SrLaGa2 (space group P-1, #2), indium-on-gallium substitution (8-fold site), site fraction 1/16 | AM05 | density of states within about 0.4 eV of the Fermi energy 0.867 states/eV per atom